Computed values

[r²SCAN+rVV10 on rev-vdW-DF2 geometries] bare Al(111), ordered monolayer of the alcohol C4H10O (R-OH → RO* + ½ H2, R = butyl), 4.84 molecules per nm², 1 per cell (remark: not checked against measurements): work function of the uncoated surface = 4.20 eV